Computed values

With HSE06 hybrid DFT, we obtain for Hf₅Sb₄ (P6₃/mcm, no. 193) a theoretical energy gap of 0.00 eV.